At the DFT-HSE06 level, BaLa2Co (R-3m) shows a formation energy of 0.13 eV atom⁻¹.